Task: estimate the optB88-vdW//rev-vdW-DF2 result for the dissociation of adsorbed CH₃N(CH)CH₂CH(CH₃)O into adsorbed CH₃N(C)CH₂CH(CH₃)O and H on Ni(111) (remark: not checked against measurements).
Answer: reaction energy at infinite separation of the adsorbed species -0.78 eV

Task: estimate the r2SCAN+rVV10//rev-vdW-DF2 result for the dissociation of adsorbed SiH₂CH₃ into adsorbed SiHCH₃ and H on Mo(110) (remark: not checked against measurements).
Answer: reaction energy at infinite separation of the adsorbed species -0.43 eV

Q: What does r2SCAN+rVV10//rev-vdW-DF2 give for the elementary step *OH → *H + *O on W(110) (remark: not checked against measurements)?
A: The reaction energy at infinite separation of the adsorbed species is -1.41 eV.

Q: What does rev-vdW-DF2 give for the reaction CN* → C* + N* on Si-terminated Mo5Si3(110) (remark: not checked against measurements)?
A: The reaction energy at infinite separation of the adsorbed species is 0.07 eV.

Q: What does r2SCAN+rVV10 give for the reaction [C2H2N3]* + Mo(CO)6 → [C2H2N3]Mo(CO)5* + CO at a full inhibitor layer of 1,2,4-triazole (bound by triazole + OH* → C2H2N3* + H2O; 2.7 per nm²), less one molecule per cell, on a-Al₂O₃ slab with 7.2 surface OH per nm² (1.11 nm² periodic slab model) (remark: not checked against measurements; one patch of a glass that a learned potential made; the slab has a lower form)?
A: The E(adsorbed products) − E(separated reactants) is -0.16 eV.

Task: estimate the RPBE//rev-vdW-DF2 result for the Langmuir–Hinshelwood reaction of Ru(acac)2 with atomic oxygen to give Ru(CH₃C(O)CHC(CH₂)O)(acac)* and OH* on the Ru(0001) facet (acac: acetylacetonate) (remark: this method puts whole depositions too far uphill).
Answer: reaction energy at infinite separation of the adsorbed species 0.12 eV

Task: estimate the rev-vdW-DF2 result for Me-amd ligand loss from AlH(Me-amd)* to give AlH* and Me-amd* on CoAl(110) with Al/Co termination (Me-amd: N,N'-dimethylacetamidinate) (remark: this method puts whole depositions too far uphill).
Answer: reaction energy at infinite separation of the adsorbed species 0.75 eV

Q: What does r2SCAN+rVV10 give for the reaction Si-C + NH3 → Si-NH2 + H-C of one molecule with one Si-C bond in amorphous SiCN:H dielectric whose H atomic fraction is 39% (represented by Si₃₆N₂₂C₂₈H₅₄) (one site chosen for a low-lying product: 1.89 Å bond, attacked Si with 1 H, 1 N and 2 C neighbors, leaving C with 1 H and 3 Si neighbors, angles to the bond 90°, 110° and 146°) (remark: this method missed its lab check on reaction energies; the glass is a bond-switching model)?
A: The ΔrE relative to the infinitely separated molecule and glass, negative if exoergic is -1.58 eV.

Q: What does rev-vdW-DF2 give for the reaction NH3* → NH2* + H* on Al/Ir-terminated IrAl(110) (remark: not checked against measurements)?
A: The reaction energy at infinite separation of the adsorbed species is -0.21 eV.

Q: What does r2SCAN+rVV10 give for the reaction SiCl4 → SiCl3* + Cl* (opening one of the surface's Si-Si bonds) on Cl-capped silicon (100)-(2×1) surface, one Cl on each atom of the dimers (1.18 nm² periodic slab model) (remark: not checked against measurements)?
A: The reaction energy to the adsorbed products relative to the separated reactants (annealed surface) is 1.89 eV.

Task: estimate the rev-vdW-DF2 result for AlH(CH₃)₂Br* + TiBr₃* -> Al(CH₃)₂Br* + TiHBr₃* on γ-TiAl(110) with Al termination (remark: this method puts whole depositions too far uphill; a bond is so stretched that an adsorbate may be little more than its pieces).
Answer: reaction energy at infinite separation of the adsorbed species -0.43 eV

Task: estimate the rev-vdW-DF2//r2SCAN+rVV10 result for the etch step *Ga + *OH + HCl(g) → *Ga-Cl + H2O(g) (HCl turning OH into H2O) on GaN(0001), with OH on three in four of the top Ga atoms and H2O on the rest (1.05 nm² cell) (remark: not checked against measurements; other bonds change too; the polar slab has an unscreened field; the surface is metastable, as it has a lower form).
Answer: overall reaction energy, separated reactants to separated products -0.21 eV and ΔE_rxn (separated reactants → adsorbed products, before desorption) -0.58 eV

Task: estimate the optB88-vdW//rev-vdW-DF2 result for the elementary step *NH → *H + *N on Cu(111) (remark: not checked against measurements).
Answer: reaction energy at infinite separation of the adsorbed species 1.27 eV

Task: estimate the RPBE//rev-vdW-DF2 result for the reaction CH3CCHN(CH3)CH3* → CH3CCN(CH3)CH3* + H* on Al/Ni-terminated NiAl(110) (remark: not checked against measurements).
Answer: reaction energy at infinite separation of the adsorbed species 0.00 eV

Q: What does r2SCAN+rVV10 give for the reaction [C4H9S]* + Ru(EtCp)2 → EtCp* + [C4H9S]Ru(EtCp) (Ru(EtCp)2 = bis(ethylcyclopentadienyl)ruthenium) at a full inhibitor layer of butanethiol (bound by BuSH + OH* → C4H9S* + H2O; 3.1 per nm²) on amorphous Ta2O5 with 4.7 OH per nm² (1.27 nm² cell) (remark: not checked against measurements; one patch of a glass that a learned potential made; the separated products may be too high; the slab has a lower form)?
A: The overall reaction energy, separated reactants to separated products is 1.54 eV.

Task: estimate the RPBE//rev-vdW-DF2 result for the reaction ZrI3* → ZrI2* + I* on Si-terminated ZrSi2(021) (axes c < a < b) (remark: this method puts whole depositions too far uphill).
Answer: reaction energy at infinite separation of the adsorbed species -0.24 eV

Task: estimate the rev-vdW-DF2 result for the reaction SiH3OC(CH3)(CHC(CH3)(O))* → SiH2OC(CH3)(CHC(CH3)(O))* + H* on Rh(211) (remark: not checked against measurements; a lower, chelated state may have been missed).
Answer: reaction energy at infinite separation of the adsorbed species -1.91 eV

Q: What does rev-vdW-DF2//r2SCAN+rVV10 give for the reaction [C4H11N]* + MoO2Cl2 → [C4H11N]·MoO2Cl2 at a full inhibitor layer of butylamine (bound by BuNH2 → C4H11N*; 1.7 per nm²) on amorphous Si₃N₄ with 4.3×10¹⁴ cm⁻² NH₂ and 4.3×10¹⁴ cm⁻² NH (1.16 nm² periodic slab model) (remark: not checked against measurements; its edge-sharing tetrahedra may be unusually reactive; one patch of a glass that a learned potential made; the slab has a lower form)?
A: The E(adsorbed products) − E(separated reactants) is -1.34 eV and the overall reaction energy, separated reactants to separated products is -0.29 eV.

Task: estimate the rev-vdW-DF2 on r2SCAN+rVV10 geometries result for the reaction Si-F + HCl → Si-Cl + HF of one molecule with one Si-F bond in amorphous silicon oxyfluoride (SiOF) whose F atomic fraction is 7% (represented by Si₃₆F₈O₆₈) (at one 1.58 Å Si–F bond selected for a low product energy, attacked Si coordinated by 1 F and 3 O, leaving F by 1 Si) (remark: the same calculation in r2SCAN+rVV10 missed its lab check on reaction energies; the glass is a bond-switching model).
Answer: reaction energy (relative to the gas-phase molecule and pristine glass, by-product in the gas phase, negative if exothermic) 0.37 eV

Task: estimate the RPBE//rev-vdW-DF2 result for the reaction AlH2(acac)* → AlH(acac)* + H* on Al-terminated θ-CuAl2(001) (acac: acetylacetonate) (remark: this method puts whole depositions too far uphill; the surface itself rearranges).
Answer: reaction energy at infinite separation of the adsorbed species 0.03 eV

Task: estimate the optB88-vdW//rev-vdW-DF2 result for the reaction SiBr2N(CH3)2* → SiBrN(CH3)2* + Br* on Si-terminated C54-TiSi2(111) (remark: not checked against measurements).
Answer: reaction energy at infinite separation of the adsorbed species 0.23 eV

Q: What does optB88-vdW//rev-vdW-DF2 give for splitting of CH₃OH* into co-products CH₃* and OH* on the (111) face of platinum (remark: not checked against measurements)?
A: The reaction energy at infinite separation of the adsorbed species is 0.25 eV.

Task: estimate the RPBE//rev-vdW-DF2 result for CH₃CHCH₂* → CH₂CHCH₂* + H* on the Si-terminated NiSi₂(111) surface (remark: not checked against measurements).
Answer: reaction energy at infinite separation of the adsorbed species 0.24 eV

Task: estimate the r2SCAN+rVV10//rev-vdW-DF2 result for the dissociation of adsorbed SiF₄ into adsorbed SiF₃ and F on Si-precovered Ir(211) (16.4 Si atoms per nm²) (periodic surface cell of 1.09 square nanometres) (remark: not checked against measurements; the surface itself rearranges; the layer rearranges into a lower form than its reference; the layer is metastable).
Answer: reaction energy at infinite separation of the adsorbed species -0.80 eV

Task: estimate the optB88-vdW//rev-vdW-DF2 result for AlCl₃* → AlCl₂* + Cl* on the Al-terminated RuAl(100) surface (remark: this method puts whole depositions too far uphill).
Answer: reaction energy at infinite separation of the adsorbed species 0.47 eV

Q: What does optB88-vdW//r2SCAN+rVV10 give for the reaction Hf(NMe2)4 → HfC8H24N4(H)* (in which the surface's O-H bond parts, with what it took from the surface in brackets; Hf(NMe2)4 = tetrakis(dimethylamido)hafnium) at a full inhibitor layer of (dimethylamino)trimethylsilane (bound by SiMe3(NMe2) + H* → SiC3H9* + C2H7N; 2.5 per nm²), less one molecule per cell, on amorphous HfO2 with 6.7 OH per nm² (1.19 nm² cell) (remark: not checked against measurements; one patch of a glass that a learned potential made)?
A: The E(adsorbed products) − E(separated reactants) is -1.70 eV.

Q: What does rev-vdW-DF2 give for the reaction MoH* + H* → Mo* + H2* on Mo/N-terminated β-Mo2N(001) (remark: this method puts whole depositions too far uphill)?
A: The reaction energy at infinite separation of the adsorbed species is 0.54 eV.

Task: estimate the optB88-vdW//r2SCAN+rVV10 result for the reaction O-H* + MoOF4 → O-MoOF3* + HF on methylated amorphous SiO₂ as a model for SiOCH, with 2.8 Si–CH₃ nm⁻² and 1.4 OH nm⁻² (1.45 nm² periodic slab model) (remark: not checked against measurements; one patch of a glass that a learned potential made; the slab may have a lower form).
Answer: E(adsorbed products) − E(separated reactants) -0.61 eV, overall reaction energy, separated reactants to separated products -0.10 eV and E_des of the gaseous product 0.50 eV

Q: What does r2SCAN on r2SCAN+rVV10 geometries give for the reaction Si-O + HF → Si-F + H-O of one molecule with one Si-O bond in BPSG dielectric containing three boron and two phosphorus atoms per 14 silicon atoms (represented by Si₂₈B₆P₄O₇₅) (one bond selected for low ETS, r = 1.63 Å, CN(attacked Si) = 4 O, CN(leaving O) = 2 Si, θ(Si–O–Si) = 126°) (remark: the same calculation in r2SCAN+rVV10 missed its lab check on reaction energies; the glass is a bond-switching model)?
A: The ΔrE relative to the infinitely separated molecule and glass, negative if exoergic is -0.23 eV.

Q: What does optB88-vdW//rev-vdW-DF2 give for the reaction CoCp(CO)* → Co(CO)* + (Cp)* on Co/Si-terminated CoSi(100) (remark: this method puts whole depositions too far uphill)?
A: The reaction energy at infinite separation of the adsorbed species is 0.84 eV.

Task: estimate the optB88-vdW//rev-vdW-DF2 result for the reaction Co(Me-amd)* + H* → Co* + HMe-amd* on Si-terminated CoSi2(111) (HMe-amd: N,N'-dimethylacetamidine, Me-amd: N,N'-dimethylacetamidinate) (remark: this method puts whole depositions too far uphill).
Answer: reaction energy at infinite separation of the adsorbed species 0.69 eV

Q: What does rev-vdW-DF2 give for the reaction TiCpCl3* → TiCl3* + (Cp)* on Si-terminated TiSi(210) (axes b < c < a) (remark: this method puts whole depositions too far uphill)?
A: The reaction energy at infinite separation of the adsorbed species is -0.35 eV.